First-principles data

Compound & Symmetry & Case & Functional & Remark & Result \\
\hline
Ti6TaAlC4 & P-6m2 & - & HISS & - & DOS within ~0.4 eV of EF 0.355 states/eV per atom \\
WMo & P21/m & - & DFT-r2SCAN & - & DOS within ~0.4 eV of EF 0.515 states/eV per atom \\
VHf4S6Se4 & No. 156 & on the lattice of Hf4ZrS6Se4 & r2SCAN+D3(BJ)-ATM & - & DOS within ~0.4 eV of EF 0.185 states/eV per atom; DOS spin polarization near EF 71.22 %; highest spin moment of any atom 1.459 μ_B \\
GaLa2Si3 & No. 5 & - & vdW-DF2 & - & DOS within ~0.4 eV of EF 0.467 states/eV per atom \\
TiZr4WN6 & No. 99 & - & optB88-vdW & - & DOS within ~0.4 eV of EF 0.444 states/eV per atom \\
NbTaN2 & No. 157 & - & DFT-PBEsol & doubtful & DOS within ~0.4 eV of EF 0.123 states/eV per atom \\
Al2ZnAu2Sr & No. 12 & - & r2SCAN+SOC & - & DOS within ~0.4 eV of EF 0.302 states/eV per atom \\
Ga5In2N4As3 & No. 8 & - & DFT-HSE06 & - & DOS within ~0.4 eV of EF 0.040 states/eV per atom \\
In4As3P & No. 221 & - & DFT-HSE06 & - & DOS within ~0.4 eV of EF 0.390 states/eV per atom; formation energy referenced to the Fm-3m phases of InP and InAs 9.587 meV atom⁻¹ \\
MnP-type VS & - & - & DFT-PBEsol & - & DOS within ~0.4 eV of EF 0.855 states/eV per atom \\
Ag6TeSe6 & No. 166 & - & DFT-HSE06 & - & DOS within ~0.4 eV of EF 0.315 states/eV per atom \\
In2ZnZr & No. 123 & - & r2SCAN+SOC & - & DOS within ~0.4 eV of EF 0.265 states/eV per atom \\
TaPTe & No. 12 & - & DFT-r2SCAN & - & DOS within ~0.4 eV of EF 0.403 states/eV per atom; largest normal-mode wavenumber at the simulation cell's Brillouin-zone center 330.9 cm^-1 \\
Zn3MnN & No. 123 & - & DFT-PBEsol & - & DOS within ~0.4 eV of EF 0.412 states/eV per atom; DOS spin polarization near EF -24.24 %; largest normal-mode wavenumber at the simulation cell's Brillouin-zone center 684.4 cm^-1; highest spin moment of any atom 2.632 μ_B \\
Ni4SiGe & No. 74 & - & DFT-PBEsol & - & DOS within ~0.4 eV of EF 0.306 states/eV per atom \\
FrPtCl5F & Cm & - & DFT-r2SCAN & - & DOS within ~0.4 eV of EF 1.203 states/eV per atom; largest normal-mode wavenumber at the simulation cell's Brillouin-zone center 519.6 cm^-1 \\
TaTi5N6 & No. 164 & - & AM05 & - & DOS within ~0.4 eV of EF 0.425 states/eV per atom \\
YTiBr6 & R3 & - & BEEF-vdW & - & DOS within ~0.4 eV of EF 0.520 states/eV per atom; DOS spin polarization near EF 99.88 %; highest spin moment of any atom 0.926 μ_B \\
Sn6AuNi5 & No. 148 & - & DFT-PBEsol & - & DOS within ~0.4 eV of EF 0.478 states/eV per atom; largest normal-mode wavenumber at the simulation cell's Brillouin-zone center 258.2 cm^-1; formation energy referenced to the P63/mmc phases of AuSn and NiSn 2.800 meV atom⁻¹ \\
Ti2WC2Si & P63mc & - & N12 & - & DOS within ~0.4 eV of EF 0.369 states/eV per atom \\
Mo2GeSi3 & No. 129 & - & DFT-PBEsol & - & DOS within ~0.4 eV of EF 0.145 states/eV per atom; arithmetic mean of the Voigt and Reuss shear moduli 181.4 GPa; VRH Young's modulus 422.2 GPa; single-crystal elastic constant C11 453.8 GPa; single-crystal elastic constant C12 61.45 GPa; single-crystal elastic constant C13 93.78 GPa \\
Ti3CoPt2Ge3 & R32 & - & DFT-PBEsol & - & DOS within ~0.4 eV of EF 0.648 states/eV per atom; arithmetic mean of the Voigt and Reuss shear moduli 81.71 GPa; VRH Young's modulus 213.8 GPa; largest normal-mode wavenumber at the simulation cell's Brillouin-zone center 289.8 cm^-1; formation energy referenced to the P-6m2 phases of TiPtGe and TiCoGe -11.00 meV atom⁻¹; ν_VRH 0.308 \\
BiY6O12 & No. 148 & - & HSE12s & - & DOS within ~0.4 eV of EF 0.470 states/eV per atom \\
PtCuTe4 & P2/m & - & DFT (LDA) & - & DOS within ~0.4 eV of EF 0.495 states/eV per atom \\
CSi3 & No. 10 & - & DFT-HSE06 & - & DOS within ~0.4 eV of EF 0.103 states/eV per atom; largest normal-mode wavenumber at the simulation cell's Brillouin-zone center 837.3 cm^-1 \\
FeZr2 & No. 140 & - & BLYP & - & DOS within ~0.4 eV of EF 1.087 states/eV per atom \\
Cd2TaAlB8 & P6/mmm & - & DFT-HSE06 & - & DOS within ~0.4 eV of EF 0.134 states/eV per atom \\
B2 PdCu & Pm-3m & - & rMS-RPBEl & - & DOS within ~0.4 eV of EF 1.165 states/eV per atom \\
Sc8Zr2ZnHg & I4/mmm & - & r2SCAN+SOC & - & DOS within ~0.4 eV of EF 1.271 states/eV per atom \\
RuWTa4 & No. 123 & - & DFT (LDA) & - & DOS within ~0.4 eV of EF 0.589 states/eV per atom \\
YNiSe & No. 38 & - & optPBE-vdW & - & DOS within ~0.4 eV of EF 0.525 states/eV per atom \\
Bi5Y3O4 & No. 5 & on the lattice of Y3Sc5O4 & r2SCAN+D3(BJ)-ATM & - & DOS within ~0.4 eV of EF 0.215 states/eV per atom \\